Simulation summary

Formula	Symmetry	Case	Method	Remark	Result
O adatom on Ru(0001) already carrying 5.9 N atoms/nm²	-	periodic surface cell of 1.02 square nanometres	optB88-vdW//rev-vdW-DF2	the same calculation in rev-vdW-DF2 missed its lab check on clean surfaces	ΔEf [H₂O(g)/H₂(g) reference] 0.10 eV; shift in adsorption energy vs. the clean surface (positive if weaker) 0.79 eV
amorphous In-Ga-Zn oxide (In:Ga:Zn = 4:2:3)	-	O atom (bonded to 1 Ga and 2 Zn; 2.89 Å from the defect) at interstitial H (charge -1; as a hydroxyl; nearest metals Zn at 2.3 Å, Ga at 2.5 Å, Zn at 2.6 Å, In at 2.8 Å and Zn at 2.9 Å)	HSE06 on r2SCAN geometries	such values missed their lab check; a learned potential made the glass; it may ionize in a larger cell; metals trap two of the electrons, and in HSE06 such forms are almost never as stable as charge +1; includes a lasting rearrangement of the glass; the sign means little, as η is near 1	C_Q (e²qQ/h) of ¹⁷O 4.53 MHz
amorphous mixed oxide of indium, gallium and zinc in the atomic proportions 10:1:1	-	O atom (bonded to 2 In and 1 Ga; to 3 In and 1 Ga without the defect; 3.08 Å from the defect) at an O vacancy holding one H (charge +1; as H on metal; the missing O was bonded to 3 In and 1 Zn; nearest metals In at 2.1 Å, In at 2.2 Å, Zn at 2.4 Å, In at 2.8 Å and In at 3.4 Å)	r²SCAN	such values missed their lab check; a learned potential made the glass	C_Q (e²qQ/h) of ¹⁷O 4.33 MHz; electric-field-gradient (EFG) asymmetry η 0.15
oxygen-deficient Al-doped rutile TiO₂ (2 Ti-site Al and 1 O vacancy in 8 f.u.)	-	lowest-energy configuration found, (100) film coherently strained to RuO₂, space group P1, ideal rutile axes	r2SCAN+rVV10	not checked against measurements; functionals give different space groups	lattice parameter a 4.457 Å; unit-cell edge length b 4.467 Å; unit cell parameter c 3.106 Å; V/f.u. 30.90 Å³; largest absolute difference between a cell angle and 90° 1.7 deg
Nb(110) + 3.3 Br nm⁻² (terrace)	-	etch step *NbBr + *Br → NbBr2(g) (the Nb is an adatom, and takes Br from the terrace), in-plane supercell area: 1.23 nm2	r2SCAN+rVV10	the open-shell product is less sure	zero-point correction to the reaction energy to the separated products -0.04 eV
Si-rich hydrogenated amorphous silicon nitride (a-SiN:H, 13 at.% H, Si₅₂N₅₆H₁₆ supercell)	-	reaction Si-H + H2O → Si-OH + H2 of one molecule with one Si-H bond, H bound to 1 Si is displaced from Si with 1 H and 3 N ligands, at a single representative 1.48 Å bond	r2SCAN on r2SCAN+rVV10 geometries	the same calculation in r2SCAN+rVV10 missed its lab check on reaction energies; the glass is a bond-switching model	reaction energy E_rxn (w.r.t. the isolated molecule and bare glass, by-product outgassed, negative if downhill) -1.13 eV
isolated slab with 6 metal-atom layers built from bulk P21/c HfO₂ in the (1̄11) orientation	-	2×1 lateral cell, bare surfaces	r2SCAN+rVV10	not checked against measurements	cation layer 1 effective coordination number (layers numbered from the surface, mean of top and bottom) 5.8; cation layer 2 effective coordination number (layers numbered from the surface, mean of top and bottom) 6.8; cation layer 3 effective coordination number (layers numbered from the surface, mean of top and bottom) 6.8
Si2N2O	Cmc21	O on N's site, charge -2, spin 1/2, about C1 symmetry, nucleus: Si with 2 O at 1.71 to 1.75 Å and 2 N at 1.75 to 1.81 Å, 2.83 Å from the atom with the most spin	HSE06	this charge is never the stable one; the isotropic part lacks core polarization	²⁹Si isotropic hyperfine coupling constant -327 MHz; ²⁹Si anisotropic hyperfine parameter b (with A∥ = a + 2b) -19.9 MHz
RhAl	Pm-3m	free-standing 1.47 nm thick (110) film, 7 atomic layers, 300 K, current along [001]	RPBE on rescaled r2SCAN geometries	not checked against measurements	ballistic electrical conductance per unit transverse length 11.0 G₀/nm; Sharvin conductance per unit cross section GSh/A 0.572 ×10¹⁵ S/m²; ballistic G/A as a fraction of the bulk value 1.19; σ/σ_bulk (same constant τ) 1.02
a-InGaZnO₄	-	O atom (bonded to 3 In and 1 Zn; 3.52 Å from the defect) at interstitial H (charge -1; as a hydroxyl; nearest metals Zn at 2.6 Å, Zn at 2.7 Å, In at 2.7 Å, Ga at 3.1 Å and Ga at 3.3 Å)	r²SCAN	such values missed their lab check; a learned potential made the glass; metals trap two of the electrons, and in HSE06 such forms are almost never as stable as charge +1; includes a lasting rearrangement of the glass	C_Q (e²qQ/h) of ¹⁷O 2.00 MHz; electric-field-gradient (EFG) asymmetry η 0.42
α-quartz SiO2	P3221	interstitial C, net spin 1 μB at charge +1 and 0 μB at charge 0	HSE06	one charge is never the lowest (negative U); the same atoms are lower as another defect	mass-weighted displacement ΔQ between charge states +1 and 0 1.57 amu^½ Å; largest shift in atomic position between the relaxed +1 and 0 charge states 0.12 Å
wurtzite Ga₀.₇₅Sc₀.₂₅N doped with 2.08% Gd on the cation sites	-	fully relaxed, single Ga₃₅Sc₁₂GdN₄₈ SQS, single domain	LDA	the same calculation in r2SCAN+rVV10 missed its lab check	piezoelectric coefficient d33 10.5 pm/V; piezoelectric coefficient d31 -4.2 pm/V; piezoelectric coefficient d15 -4.0 pm/V; d33,f of a substrate-clamped film along the c axis 6.40 pm/V
Si-Si bond-breaking attack of HF₂⁻(aq) on the Si(SiH₃)₂(OH)-SiH₃ cluster model of silicon	-	plus 4 explicit H2O, etchant conc. 1 M, proceeding associatively	LC-ωPBE-D3(BJ)/SMD//B3LYP-D4	this method missed its lab check; the change with temperature is unreliable	log10(k_Eyring/s⁻¹) per bond at 80 °C with 1 mol/L etchant -2.3
Cl-covered Si₀.₅Ge₀.₅(100)-(2×1) in which both atoms of every dimer carry one Cl each	-	PCl3 adsorbed, 1.22 nm² supercell, gas pressure 10 Pa	transition-state theory on rev-vdW-DF2//r2SCAN+rVV10	not checked against measurements; one random arrangement of the alloy	common logarithm of the fraction of sites occupied by the intact molecule at equilibrium at 250 °C, disregarding reactions -10.0
gas-phase reaction SnMe3(OH) → SnMe2(OH) + Me	-	-	ωB97M-V//PBE0-D3(BJ)	-	BDE_298 288.6 kJ/mol; G(products) − G(reactants) at 298 K and 1 bar 242 kJ/mol; G(products) − G(reactants) at 500 K and 1 bar 209 kJ/mol; G(products) − G(reactants) at 700 K and 1 bar 176 kJ/mol
the gas-phase dissociative ionization e⁻ + SiHMe(OEt) → SiMe(OEt)⁺ + H + 2 e⁻	-	-	CCSD(T)//ωB97X-D3(BJ)	not checked against measurements	Eth (thermochemical, 0 K) 10.13 eV
formation of [Cr(C₂H₈N₂)(H₂O)₄]³⁺ from [Cr(H₂O)₆]³⁺ and C₂H₈N₂ in aqueous solution with release of 2 H₂O	-	ligand, in any protonation state: ethylenediamine	PBE0-D3(BJ)/SMD//B3LYP-D4 with no outer waters	the same calculation in ωB97M-V/SMD missed its lab check; the method's mean absolute error on like measurements is 8.8 log units	log₁₀ K_bind (25 °C) 19.9
copper dialuminide (CuAl₂)	I4/mcm, #140	pair of substitutional titanium (replacing aluminum) and interstitial hydrogen atoms, θ phase structure, 96-site supercell, 1.83 Å apart, sharing 3 host neighbours, H beside 3 Al	r²SCAN	not checked against measurements; the interaction reaches far, so further shells and periodic images may matter	E_bind (> 0 attractive, < 0 repulsive) 0.171 eV
formation of GeHF(OH)(SiH₃) and SiH₄ from H₂O and GeHF(SiH₃)₂ in aqueous solution	-	un-ionized molecules at 1 M in pure water, without explicit solvation	r2SCAN-D4/SMD//B3LYP-D4	checked against only a few measurements	reaction Gibbs energy ΔrG at 25 °C -31.5 kJ/mol
hafnium (Hf)	P6₃/mmc, #194	oxygen hopping between interstitial positions, near-isotropic diffusion, value for the slowest direction	PBEsol + harmonic transition-state theory on rescaled r2SCAN geometries and vibrations	the same calculation in r2SCAN missed its lab check on diffusivities	log10 of the diffusion coefficient in m²/s at 100 °C -35.8; log10 of the diffusion coefficient in m²/s at 400 °C -22.6; log10 of the diffusion coefficient in m²/s at 800 °C -16.5; activation energy for diffusion from the Arrhenius slope at 400 °C 2.19 eV; log10 D0 (D0 in m²/s, T = 400 °C) -6.2
loss of one H atom from adsorbed H₂O₂ to the Ir(111) surface, leaving OOH* and H*	-	-	harmonic transition-state theory on optB88-vdW//rev-vdW-DF2	the same calculation in rev-vdW-DF2 missed its lab check on barriers; further bonds break past the saddle	lg(k_fwd/s⁻¹) at 200 °C 8.1; lg(k_fwd/s⁻¹) at 300 °C 8.8; lg(k_fwd/s⁻¹) at 400 °C 9.4; log10(k_rev/s⁻¹) at 300 °C, per site at unit coverages 7.2; log10 of the fraction of gas-phase collisions with the surface that lead to reaction at 300 °C -1.3
Σ5 (110)/(7-10)[001] asymmetric tilt grain boundary in fcc Al	-	-	PBEsol + Landauer transport	the same calculation in r2SCAN missed its lab check	RA product 0.396 fΩ m²; mean probability of electron backscattering into the (110) grain for incidence from that grain 35.3 %; mean probability of electron backscattering into the (71̄0) grain for incidence from that grain 38.9 %; Landauer–Büttiker conductance per unit area 0.9377 ×10¹⁵ S/m²
HfSiO4	I41/amd	vacancy of O next to a vacancy of Si, in its lowest form at each charge	HSE06	not checked against measurements	(2-/3-) CTL above the VBM 6.15 eV; pressure coefficient of ε(-2/-3) − EV 14 meV/GPa; d[EC − ε(-2/-3)]/dP 10 meV/GPa
β-Si3N4	P63/m	As on Si's site, charge -2, spin 1/2, about C1 symmetry, nucleus: N with 2 Si at 1.71 Å and 1 As at 1.91 Å, 1.91 Å from the atom with the most spin	DD-PBE0 on HSE06 geometries	this charge is never the stable one	isotropic ¹⁴N hfcc 0.99 MHz; dipolar hyperfine coupling T of ¹⁴N (A∥ = A_iso + 2T) 2.45 MHz; ¹⁴N NQCC -3.02 MHz; Voronoi atomic spin population ρ 0.049 electrons